First-principles data

Nd2CuO4-type PdLa2O4
functional: r²SCAN
Bader volume averaged over La sites: 18.0 Å³
Bader volume averaged over Pd sites: 17.2 Å³
Bader volume averaged over O sites: 12.7 Å³

CuAu-I-type GaSb0.5As0.5
functional: r2SCAN+rVV10
DOS effective mass m_d* of the conduction band: 0.038 m_0
conduction band effective density of states N_c at room temperature: 1.9e+17 cm⁻³
CB1–CB2 separation: 0.95 eV
hole eff. mass: 0.27 m_0
valence-band density-of-states effective mass: 0.69 m_0
VB effective density of states at room temperature: 1.4e+19 cm⁻³

OsRa2H6 (space group Fm-3m, cubic)
functional: r²SCAN
energy spacing of the two uppermost valence bands: 0.00 eV

TiIn3Y3Te8 (space group R-3m, rhombohedral)
functional: r2SCAN+rVV10
N(E_F) including spin-orbit coupling: 0.13 per eV per atom

C8H8N2Na2O14U (space group P-1, triclinic)
functional: r2SCAN+U
E above hull: 121 meV per atom
theoretical density: 2.91 g/cc

AgRb3Cs2Cl6 (space group C2/m, monoclinic)
functional: r2SCAN+rVV10 shifted to the HSE06 gap
n(0): 1.60
ion-clamped dielectric constant: 2.56
index of refraction at 589 nm: 1.62
birefringence in the long-wavelength limit: 0.023
birefringence at a wavelength of 589 nm: 0.024
constringence: 46

ZnRh12Fe3 (space group P4/mmm, tetragonal)
functional: r²SCAN
formation energy from the elements: -0.11 eV atom⁻¹

Al3KCs2F12 (space group R-3m, rhombohedral)
functional: r²SCAN
cesium 5p occupation number per atom: 5.9
barycentre of the filled part of the Cs 5p band referenced to the valence band edge E_v: -4.21 eV
potassium 3p occupation number per atom: 6.0
barycentre of the filled part of the K 3p band referenced to the valence band edge E_v: -8.85 eV
aluminum 3p occupation number per atom: 0.5
barycentre of the filled part of the Al 3p band referenced to the valence band edge E_v: -3.51 eV

ZnAgPuAs2 (space group P3m1, trigonal)
functional: HSE
calculated energy band gap: 0.00 eV

CaTlO2Cl (space group P21/m, monoclinic)
functional: r²SCAN
energy spacing of the two uppermost valence bands: 0.00 eV

BaPuCl4 (space group C2/c)
functional: r2SCAN+rVV10 shifted to the HSE06 gap
n(0): 1.99
ion-clamped dielectric constant: 3.97
index of refraction at 589 nm: 2.17
birefringence in the long-wavelength limit: 0.338
birefringence at a wavelength of 589 nm: 0.666
absorption threshold for vertical transitions at α = 1 μm⁻¹: 1.69 eV

InHf2C (space group R3m, rhombohedral)
functional: r²SCAN
ε_1 at 633 nm: 4.5
ε″(633 nm): 15

PtNaCsF6 (space group P312, trigonal)
functional: r²SCAN
energy spacing of the two uppermost valence bands: 0.00 eV

Li3Ta3TeO12 (space group P1)
functional: r²SCAN
average Bader charge of Li: 0.91 e
average Bader charge of Ta: 3.06 e
average Bader charge of Te: 3.53 e
average Bader charge of O: -1.29 e

RuV12Si3 (space group Pmmm, orthorhombic)
functional: r²SCAN
N(E_F): 0.87 per eV per atom

Bi2Ge2Se5 (space group P-3m1, trigonal)
functional: r2SCAN+rVV10
DOS effective mass m_d* of the conduction band: 0.24 m_0
conduction band effective density of states N_c at room temperature: 2.9e+18 cm⁻³
CB1–CB2 separation: 0.53 eV
hole eff. mass: 0.31 m_0
valence-band density-of-states effective mass: 0.45 m_0
VB effective density of states at room temperature: 7.7e+18 cm⁻³

BiCoHf3 (space group P21/m, monoclinic)
functional: r²SCAN
interband ε_2 at 0.5 eV: 53
interband ε_2 at 0.75 eV: 39
interband ε_2 at 1 eV: 36
interband ε_2 at 1.25 eV: 30
interband ε_2 at 1.5 eV: 23
interband ε_2 at 2 eV: 19

CuRu2La3 (space group P4/mmm, tetragonal)
functional: r²SCAN
absorption cross section per particle volume (C_abs/V) for a small sphere immersed in water, 400 to 700 nm: 13 μm²/μm³
absorption cross section per particle volume (C_abs/V) for a small sphere immersed in water, 700 to 1350 nm: 4.7 μm²/μm³

In5Cu (space group P4/mmm, tetragonal)
functional: r²SCAN
Cu 3d partial density of states at the Fermi level per eV per Cu atom: 0.084
In 5s partial density of states at the Fermi level per eV per In atom: 0.13
In 5p partial density of states at the Fermi level per eV per In atom: 0.31

SnRh4La2As3 (space group P-4m2, tetragonal)
functional: r²SCAN
As 4p partial density of states at the Fermi level per eV per As atom: 0.43

AuY3S6 (space group P-1, triclinic)
functional: HSE
calculated energy band gap: 1.46 eV

Rh3Si4 (space group Pnma, orthorhombic)
functional: r²SCAN
Bader volume averaged over Rh sites: 17.7 Å³
Bader volume averaged over Si sites: 11.5 Å³

U2As (space group P21/m, monoclinic)
functional: r²SCAN
U 6d partial density of states at the Fermi level per eV per U atom: 0.23
U 5f partial density of states at the Fermi level per eV per U atom: 1.25
As 4s partial density of states at the Fermi level per eV per As atom: 0.007
As 4p partial density of states at the Fermi level per eV per As atom: 0.058

AlIr2ZrCa (space group I-4m2, tetragonal)
functional: r²SCAN
CIE L*: 73
CIELAB a* (+ red, − green): 4
b*: -3
C* (CIELAB color): 5